compound	system	functional	remark	result
free-standing ZrO₂ slab (parent phase: polar orthorhombic Pca21, orientation: (001), cation layers: 6)	polar axis [001], 1 NH₃ added to each side of the 27 Å² surface cell, positive and negative refer to the as-cut polarization	r2SCAN+rVV10	not checked against measurements; the film left that phase as it relaxed, and what it became depends on the search	average bond length in cation layer 1 from the positive polar surface 2.107 Å; average bond length in cation layer 2 from the positive polar surface 2.126 Å; average bond length in cation layer 3 from the positive polar surface 2.129 Å; average bond length in cation layer 4 from the positive polar surface 2.129 Å; average bond length in cation layer 5 from the positive polar surface 2.126 Å; average bond length in cation layer 6 from the positive polar surface 2.107 Å
free-standing HfO₂ slab (parent phase: polar orthorhombic Pca21, orientation: (001), cation layers: 6)	polar axis: c, cell: 1x2 (52 Å²), adsorbates: OH⁻ (positive face) and H⁺ (negative face), pairs per cell: 2	r2SCAN+rVV10	not checked against measurements	average bond length in cation layer 1 from the positive polar surface 2.072 Å; average bond length in cation layer 2 from the positive polar surface 2.133 Å; average bond length in cation layer 3 from the positive polar surface 2.131 Å; average bond length in cation layer 4 from the positive polar surface 2.130 Å; average bond length in cation layer 5 from the positive polar surface 2.144 Å; average bond length in cation layer 6 from the positive polar surface 2.076 Å
a free-standing (110) film of 16 cation layers cut from polar orthorhombic (Pca21) Hf0.5Zr0.5O2	polar axis c, Hf and Zr in alternate planes, bare	r2SCAN+rVV10	not checked against measurements	mean nearest-neighbor cation–anion distance in cation layer 1 from the surface (two-face average) 2.069 Å; mean nearest-neighbor cation–anion distance in cation layer 2 from the surface (two-face average) 2.133 Å; mean nearest-neighbor cation–anion distance in cation layer 3 from the surface (two-face average) 2.136 Å; mean nearest-neighbor cation–anion distance in cation layer 4 from the surface (two-face average) 2.140 Å; mean nearest-neighbor cation–anion distance in cation layer 5 from the surface (two-face average) 2.140 Å; mean nearest-neighbor cation–anion distance in cation layer 6 from the surface (two-face average) 2.140 Å